DFT results

sulvanite-type Cu3TaS4 (P-43m), F on the S site (F_S) by HSE06 -> transition level above valence band (+1/0) 1.98 eV, transition level below conduction band (+1/0) 0.94 eV, transition level above valence band (0/-1) 2.64 eV, transition level below conduction band (0/-1) 0.28 eV
YCuS2(001) slab (Pnma), Cu-terminated, with half a layer of S and 2 Y beneath, from the bulk band edges by HSE06 -> electron affinity 3.45 eV
Sc2Se3 (Fddd), (103) surface, ending in Sc2Se3 over Sc2Se3, from the bulk band edges by HSE06 -> ionization energy 5.70 eV
suredaite (PbSnS3), (100) slab, Pb-terminated, with S (out of SnS), S, Sn (out of SnS), S, Pb and S beneath, from the bulk band edges by HSE06 -> ionization energy 4.55 eV
LaInGeS4 (P21), La-on-In antisite (La_In), defect formation energy minimized over growth conditions by r²SCAN+rVV10 with HSE06 band edges (remark: further charges may be stable) -> formation energy with Fermi level in mid gap 1.16 eV
CeMn2Si2(001) slab (I4/mmm), Ce-terminated, with Si beneath by r²SCAN -> work function 2.41 eV
BaCaSi(101) slab (Pnma), Ba-terminated, with Si, Ba and Ca beneath, from the bulk band edges by r²SCAN -> electron affinity 1.96 eV
CaP7(001) slab (P21/c), CaP-terminated, with 2 P beneath, from the bulk band edges by HSE06 -> ionization energy 4.98 eV
RbNa2TmF6 (R3), interstitial F by HSE06 (remark: 4f levels left out) -> transition level above valence band (+1/0) 0.26 eV, transition level below conduction band (+1/0) 8.26 eV, transition level above valence band (0/-1) 2.24 eV, transition level below conduction band (0/-1) 6.29 eV
Au(SeO3)Cl (P-1), Au self-interstitial (Au_i), in equilibrium with the competing phases the host would decompose into by r²SCAN+rVV10 with HSE06 band edges (remark: further charges may be stable) -> formation energy with Fermi level in mid gap 0.28 eV
LaNiBi(100) slab (F-43m), terminated by half a layer of Ni, with LaBi beneath by r²SCAN -> calculated gap at face 0.15 eV
PdS2O7(001) slab (P21/c), terminated by O (out of SO3), with SO2 (out of SO3) and O beneath, from the bulk band edges by r²SCAN -> electron affinity 6.08 eV
ZrNiSi(101) slab (Pnma), ZrSi-terminated, with Zr beneath by r²SCAN -> outer atoms move out from slab middle (Zr) -0.27 Å, outer atoms move out from slab middle (Si) -0.34 Å
La2IrGa10(116) slab (I4/mmm), Ga-terminated, with 3 Ga beneath by r²SCAN -> surface energy 1.00 J/m2
Sr2NdTaO6 (P21/c), Nd on Sr's site by r²SCAN with HSE06 band edges (remark: further charges may be stable; 4f levels left out) -> transition level above valence band (+1/0) 4.91 eV, transition level below conduction band (+1/0) 0.36 eV
ordered AgIn0.5Al0.5Se2 (I-4) by r²SCAN+rVV10 -> energy above hull 1 meV/atom, cohesive energy 3.55 eV/atom, density 5.40 g/cm³